crystal, space group, case, theory, frequency below which heat is carried (50%) [cm-1], frequency below which heat is carried (90%) [cm-1]
Y2MgMnO6, P2_1/c, for T = 600 K, r2SCAN+U, 73, 252